First-principles data

Crystal & Space group & Case & Method & Surface energy per unit area [J m⁻²] \\
\hline
Rh7Pt & Fm-3m & (3 3 1) slab & r2SCAN & 2.5 \\